Computed values

AgCu$_5$I$_6$ (Pm, #6) | DFT (PBE) | shear modulus (Hill average): 12.20 GPa | Young's modulus (Hill average): 32.85 GPa
BaCu$_2$PAs (I4mm, #107) | PET-MAD-S 1.6 (machine-learned potential) | shear modulus (Hill average): 29.43 GPa | Young's modulus (Hill average): 76.66 GPa | elastic constant C11: 130.0 GPa | elastic constant C12: 28.02 GPa | elastic constant C13: 53.01 GPa | elastic constant C33: 69.26 GPa